Simulation summary

We ran r2SCAN on Hf₂YN₃ (No. 164) and found that its superconducting energy gap is 0.68 meV, its superconducting gap spread is 42 %, its London penetration depth λ_L is 36 nm, its coherence length is 180 nm, its phonon-enhanced Sommerfeld coefficient is 5.6 mJ/(K² mol of formula units) and its sum of the spin-up and spin-down DOS at the Fermi energy is 0.25 per eV per atom.
When Ru₆MgP₄ (No. 187) is calculated with r2SCAN, the superconducting energy gap is 0.054 meV, the London penetration depth λ_L is 70 nm, the coherence length is 1100 nm, the phonon-enhanced Sommerfeld coefficient is 14 mJ/(K² mol of formula units), the sum of the spin-up and spin-down DOS at the Fermi energy is 0.38 per eV per atom and the Drude plasma frequency is 3.4 eV.
When Cu₃BiSe₄ (No. 121) is calculated with r2SCAN, the superconducting energy gap is 0.025 meV, the London penetration depth λ_L is 89 nm, the coherence length is 2000 nm, the phonon-enhanced Sommerfeld coefficient is 14 mJ/(K² mol of formula units), the sum of the spin-up and spin-down DOS at the Fermi energy is 0.54 per eV per atom and the Drude plasma frequency is 2.6 eV.
When YTiNi (P4/nmm) is calculated with r2SCAN, the superconducting energy gap is 0.15 meV, the superconducting gap spread is 54 %, the London penetration depth λ_L is 72 nm, the coherence length is 270 nm, the phonon-enhanced Sommerfeld coefficient is 11 mJ/(K² mol of formula units) and the sum of the spin-up and spin-down DOS at the Fermi energy is 1.03 per eV per atom.
When NiZr₂Si (No. 11) is calculated with r2SCAN, the superconducting energy gap is 0.28 meV, the superconducting gap spread is 39 %, the London penetration depth λ_L is 74 nm, the coherence length is 150 nm, the phonon-enhanced Sommerfeld coefficient is 11 mJ/(K² mol of formula units) and the sum of the spin-up and spin-down DOS at the Fermi energy is 0.75 per eV per atom.
We ran PBEsol+SOC on In₆PtSr (No. 123) and found that its superconducting energy gap is 0.017 meV, its London penetration depth λ_L is 49 nm, its coherence length is 7600 nm, its phonon-enhanced Sommerfeld coefficient is 8.2 mJ/(K² mol of formula units), its sum of the spin-up and spin-down DOS at the Fermi energy is 0.31 per eV per atom and its Drude plasma frequency is 4.7 eV.
We ran r2SCAN on Sn₄RuLi (No. 140) and found that its superconducting energy gap is 0.094 meV, its London penetration depth λ_L is 64 nm, its coherence length is 850 nm, its phonon-enhanced Sommerfeld coefficient is 7.3 mJ/(K² mol of formula units), its sum of the spin-up and spin-down DOS at the Fermi energy is 0.36 per eV per atom and its Drude plasma frequency is 3.7 eV.
When In₃CuPd₂La₃ (No. 189) is calculated with r2SCAN, the superconducting energy gap is 0.053 meV, the London penetration depth λ_L is 72 nm, the coherence length is 1200 nm, the phonon-enhanced Sommerfeld coefficient is 17 mJ/(K² mol of formula units), the sum of the spin-up and spin-down DOS at the Fermi energy is 0.57 per eV per atom and the Drude plasma frequency is 3.3 eV.